According to harmonic transition-state theory on optB88-vdW//rev-vdW-DF2, SiCl4* → SiCl3* + Cl* on Si-terminated C54-TiSi2(111) with 5.9 I/nm² preadsorbed (slab cell with a surface area of 1.36 nm²) (remark: the same calculation in rev-vdW-DF2 missed its lab check on clean surfaces' barriers; the layer has a lower arrangement that the search missed; the barrier may be too high, as the path starts above the reactants' lowest state; the layer rearranges into a higher form than its reference, and a lower one may exist; DFT didn't follow the whole path; may be too fast, as any rise to the separated fragments isn't counted) has a log10 of the forward rate coefficient in s⁻¹ at 200 °C of -7.5, a log10 of the forward rate coefficient in s⁻¹ at 300 °C of -4.1, a log10 of the forward rate coefficient in s⁻¹ at 400 °C of -1.6 and a log₁₀ of the reaction probability per gas-surface collision at 300 °C, without blocking by the layer of -15.3.
At the binary-encounter-Bethe (BEB) theory on G0W0 levels//ωB97X-D3(BJ) level, gaseous [ZnBr2]2 (name: zinc dibromide dimer) (remark: not checked against measurements) shows a total electron impact ionisation cross-section at 100 eV of 20.5 Å², a total electron impact ionisation cross-section at 200 eV of 16.4 Å², a total electron impact ionisation cross-section at 500 eV of 10.1 Å² and a total electron impact ionisation cross-section at 1000 eV of 6.30 Å².
At the r2SCAN ΔSCF on r2SCAN+rVV10 geometries level, an N atom (in a molecule with no bond to the surface; bonded to 2 C and Ta; N-C 1.45 Å, N-Ta 2.04 Å; one of 4 alike) of intact adsorbed Ta(NMe2)5 on Si3N4(0001) (β phase, NH2: 6.0 nm⁻², NH: 6.0 nm⁻²) (surface coverage 0.67 nm⁻²) (remark: not checked against measurements) shows a N 1s binding energy shift with respect to N bonded to 2 C and Ta in gaseous pentakis(dimethylamido)tantalum, average of 4 such atoms of -0.81 eV, an initial state contribution to the N 1s XPS shift relative to N bonded to 2 C and Ta in Ta(NMe2)5 vapour, mean of 4 such atoms of -0.08 eV and a core-hole screening contribution to the nitrogen 1s shift relative to N bonded to 2 C and Ta in gaseous Ta(NMe2)5, mean of 4 such atoms of -0.73 eV.
According to r2SCAN ΔSCF, the complex formed by a F-on-O substitution and a vacancy on the O sublattice (F(O)–V(O)) in C-type Sc2O3 (charge -3, atom: Sc with 4 O at 2.06 to 2.19 Å and 1 F at 2.53 Å, 2.0 Å from the defect) (remark: such values missed their lab check, which had only other elements; less sure, as charge may have moved towards the hole) has a Sc 2p core-level shift relative to the same site in the perfect crystal of -3.19 eV, a Sc 2p binding energy minus its site-averaged value in the defect-free lattice of -3.21 eV and a final-state contribution to the Sc 2p core-level shift relative to the same site in the perfect crystal of -1.71 eV.
At the level of a mean-field microkinetic model on r2SCAN+rVV10//rev-vdW-DF2 (worse than guessing on published processes), Ni growth on Ni(111) by thermal ALD, half-cycle A: NiCl2, half-cycle B: NH3 (doses: 10 Pa for 2 s then 100 Pa for 10 s, with 5 s purges) (remark: this model missed its lab check; growth may be false or begin too cold, as the functionals may put it too far downhill; saturation is unsure, as dense layers rebuild the surface) shows a minimum temperature of the ALD window, scanned from 50 to 400 °C of 325 °C and a high-temperature end of the ALD window for a scan from 50 to 400 °C of 400 °C.
According to HSE06 ΔSCF on r2SCAN+rVV10 geometries, an O atom (bonded to C) of intact adsorbed CO on AlN(0001), with three F for every four top Al atoms (coverage 1.00 per nm²) (remark: not checked against measurements; the slab has an unscreened polarization field; a bond of the surface opens; less sure, as electrons probably drifted into a level that the hole pulls down) has a chemical shift ΔE_b of the oxygen 1s binding energy relative to oxygen bonded to carbon in CO vapour of -0.70 eV.
At the r2SCAN molecular dynamics level, the recoil ejection of H from the surface of diamond(100)-(2×1), with one H on each dimer atom (kick along the outward normal to the H atom, which has 1 H-C bond to the surface and is outermost, 1.01 nm² cell at 0 K) (remark: this method missed its lab check on differences between elements' cohesive energies; from the kinematics of one elastic head-on hit from behind, so not a sputtering threshold) shows a minimum He ion energy needed to transfer the threshold recoil energy of 7.44 eV, a minimum Ne ion energy needed to transfer the threshold recoil energy of 26.4 eV, a minimum Ar ion energy needed to transfer the threshold recoil energy of 49.8 eV, a minimum Kr ion energy needed to transfer the threshold recoil energy of 102 eV, a minimum Xe ion energy needed to transfer the threshold recoil energy of 158 eV and a knock-on threshold (incident electron energy) of 2.19 keV.
According to HSE06 on r2SCAN geometries, an O atom (bonded to 4 In; 3.04 Å from the defect) at an O vacancy holding one H (charge +1; as H on metal; the missing O was bonded to 4 In; nearest metals In at 1.9 Å, In at 2.2 Å, In at 2.2 Å, In at 2.7 Å and In at 3.4 Å) in amorphous In2O3 (a-In2O3) (remark: such values missed their lab check; a learned potential made the glass) has a C_Q (e²qQ/h) of ¹⁷O of -2.16 MHz.
According to ωB97X-D3(BJ), the gas-phase protolysis RhCp(CO)2 + CH3SH → Rh(CH3S)(CO)2 + CpH has a molar activation entropy from infinitely separated reactants along the singlet reaction path at 1 bar and 298 K of -174.4 J/(mol K) and a zero-point vibrational energy contribution to the enthalpy of activation from separated reactants along the singlet path of -5.1 kJ mol⁻¹.
According to HSE06-D3(BJ)//r2SCAN+rVV10, the reaction Ga* + 3 F* + TMEDA(g) → Ga vacancy + GaF3(TMEDA)(g) (TMEDA = tetramethylethylenediamine) at a top Ga atom (originally bonded to 6 F) on sixfold-coordinated site on GaF3(01-12) (2.01 nm² slab cell) (remark: not checked against measurements) has a ΔE_overall per atom removed of 2.01 eV.
According to r2SCAN+rVV10, a single Ag adatom on clean GaAs(110) has a nearest Ga neighbor distance at the minimum-energy binding site of 2.61 angstrom, a height above the topmost atom of the clean surface at the most stable adsorption site of 0.72 angstrom, a Bader charge at the most stable site of 0.11 e and an absolute Hirshfeld spin moment of the adatom at its most stable site of 0.28 μB.
According to DD-PBE0, a-In-Sn-O (In:Sn = 5:1) containing an H_i defect (average of all samples) (remark: a learned potential made the glass; the activation energy is too high, to judge by measurements on In-Ga-Zn oxides) has a long-range E_m from the lowest-energy site in the +1 charge state of 1.41 eV.
According to GGA-PBEsol, the band of the O-H stretch of weakly hydrogen-bonded OH bonded to Si (the higher in wavenumber of 2 such; 2 modes per cell) at the reacting site before the step O-H* + Si(nPr)Cl3 → O-Si(nPr)Cl2* + HCl on SiO2(101) (α-cristobalite, 4.9 single silanols/nm²) (1.6 nm² per periodic cell) (remark: not checked against measurements; rough, from few k-points) has an IR band intensity per simulation cell (sum over both field directions parallel to the surface) of 790 km/mol.
According to DLPNO-CCSD(T)/CBS//B3LYP-D4 plus ωB97M-V/SMD solvation, the aqueous cleavage of the Si-N bond of SiF3-NHSiH3 (a cluster model of silicon nitride) by H3PO4 (no further explicit waters, etchant at 1 mol/L, associative path) (remark: this method missed its lab check) has a G_rel of the reactant complex (RC) at 25 °C, with the infinitely separated reactants set to zero of 24.1 kJ mol⁻¹, a relative free energy ΔG of the adduct IM1 at 25 °C (separated reactants taken as zero) of 23.7 kJ mol⁻¹, a TS2 free energy referenced to the free reactants (H-transfer step, T = 25 °C) of 38.2 kJ mol⁻¹, a Gibbs energy ΔG of the 2nd intermediate (addition complex) relative to the infinitely separated reactants at 25 °C of -9.1 kJ mol⁻¹, a ΔG(TS3, Si–N cleavage + H transfer) vs. separated reactants at 25 °C of 23.6 kJ mol⁻¹ and a ΔG of the product complex vs. separated reactants (25 °C) of -22.7 kJ mol⁻¹.
At the r2SCAN on HSE06 geometries level, an Ir-on-Al substitution (Ir(Al)) in alpha-Al2O3 (R-3c, no. 167) (charge +1, spin 1/2, about C3 symmetry, nucleus: Al with 6 O at 1.81 to 2.07 Å, 2.72 Å from the atom with the most spin) (remark: the isotropic part lacks core polarization) shows a ²⁷Al Fermi contact coupling A_iso of 5.66 MHz and a ²⁷Al anisotropic hyperfine constant b (A∥ = a + 2b) of 1.11 MHz.
According to r²SCAN, near-interface V_O in a HfO2/SiO2/Si(110) heterostructure (site bound to 2 Si in amorphous SiO2, 0.2 Å from interface 1, where SiO2 meets the upper (110) face of silicon) (remark: one site in one model; one charge is only metastable; the same calculation in HSE06 missed its lab check) has an energy of the +1/0 charge transition level above the valence-band maximum of silicon of -2.70 eV and an energy of the 0/-1 charge transition level above the valence-band maximum of silicon of 2.69 eV.